First-principles data

r2SCAN gives Li3Zr6O2 [P-3m1, no. 164] a calculated band gap of 0.0 eV.
r2SCAN predicts that Ca2Sc2InO2 [I4/mmm, no. 139] has a volume of 18 Å^3/atom.
r2SCAN gives LaPd6Sn [Fm-3m, no. 225] a bulk elastic modulus of 140 GPa.
the study of a defect (r2SCAN, against HSE06's band edges) gives the point defect H_i in ordered Mg0.25Zn0.75Se [I-42m, no. 121] a mid-gap defect formation energy in the most favourable chemical-potential limit of 1.95 eV.
LDA predicts that GaTi36O18 [P3m1, no. 156] has a bulk elastic modulus of 204 GPa.
r2SCAN predicts that CoNi3Si8 [Pm-3m] has a surface energy of the most stable facet and termination of 1.21 J/m2, a work function ϕ of the energetically favoured termination of the easiest-to-form crystal face of 4.67 eV and a Si fraction of the lowest-energy surface in top view of 72 %.
r2SCAN gives Ni3Cu [I4/mmm] a net magnetization of 0.5 μ_B/atom.
r2SCAN gives the (114) surface of Mg8TiHg5Zn2 [Pmm2] (remark: on the second side of (114), next to Ti) a r2SCAN E_act for H2_ads dissociation of 0.32 eV and a r2SCAN TS energy for H2 dissociation relative to the gas-phase molecule and clean surface of -0.05 eV.
HSE06 gives Na8HgTe4 [P4/mmm] a calculated direct band gap of 1.53 eV.
r2SCAN predicts that a (105)-oriented Fe2Co surface [I4/mmm, no. 139] has a workfunction of 4.4 eV.
r2SCAN predicts that the point defect H_i in Zr3TaN4 [R-3m, no. 166] has a binding energy of an extra hydrogen atom to the host lattice of -1.26 eV, a volume change on inserting one H atom of 3.6 Å3 and a H-induced change in net cell magnetic moment (one atom added) of 0.00 μ_B.
r2SCAN predicts that the (100) surface of Zn5I2O12 [Pn-3] has a surface energy σ of 0.9 J/m2.
r2SCAN+U predicts that SrV10O15 [Cmce, no. 64] has a heat of formation of -2.5 eV atom⁻¹.
r2SCAN gives chromium diboride (CrB2) [I41/amd, no. 141] a heat of formation of -0.3 eV atom⁻¹. Measurements on CrB2 (C32, hexagonal, P6/mmm) find a formation enthalpy of -31 kcal/mol.
r2SCAN+rVV10 predicts that BiO(AsO4) [C2/c] has a heat of formation of -1.1 eV atom⁻¹.
r2SCAN predicts that Ba7Ir2O14 [P1] has a volume of 19 Å^3/atom.
r2SCAN gives BaMn3Co8Ge3As2 [P-4m2, no. 115] a volume of 15 Å^3/atom.
SCAN gives the point defect He_i in hafnium oxide (HfO2) [R-3, no. 148] (remark: in a cell of 18 atoms) a binding energy of an extra helium atom to the host lattice of -0.43 eV and a volume change on inserting one He atom of 3.6 Å3.
r2SCAN gives W5Mo7 [P2/m, no. 10] a crystal density of 13.98 g cm⁻³, a signed distance to the hull of all other phases (positive above) of 6 meV per atom, a cohesive energy per atom of 6.60 eV atom⁻¹ and a DOS at the Fermi level of 0.50 per eV per atom.
r2SCAN predicts that Cu13Ta2Nb10O36 [C2/m] has a volume of 14 Å^3/atom.
r2SCAN+rVV10 gives the (100) surface plane of tritin tetroxide (Sn3O4) [P21/c, no. 14] an electron affinity (semilocal DFT) of 3.20 eV and an ionization potential (semilocal DFT) of 5.28 eV.
r2SCAN gives the (010) surface of Ir6ZnAl5 [Cmmm] a r²SCAN adsorption energy E_ads of molecularly adsorbed H2O of -0.52 eV.
r2SCAN+U predicts that Li2MnTiO4 [P4122, no. 91] has a calculated band gap of 2.2 eV.
r2SCAN gives Nb2PSe2 [R3m] a crystal density of 6.19 g cm⁻³, a signed distance to the hull of all other phases (positive above) of 22 meV per atom, a cohesive energy per atom of 5.29 eV atom⁻¹ and a DOS at the Fermi level of 0.68 per eV per atom.